Simulation summary

At the r2SCAN+rVV10 level, GaNb4Te8 (R3m) shows a rigidity modulus of 28.6 GPa, a Young's modulus of 74.3 GPa, a Poisson's ratio ν of 0.30, a density of 6.92 g/cm3, a K of 61.9 GPa and an elastic anisotropy (universal index) of 0.28.
At the DFT-r2SCAN level, Au₂Ca (P6₃/mmc) shows a rigidity modulus of 12.6 GPa, a Young's modulus of 35.7 GPa, a Poisson's ratio ν of 0.41, a density of 10.6 g/cm3, a K of 60.6 GPa and an elastic anisotropy (universal index) of 5.2.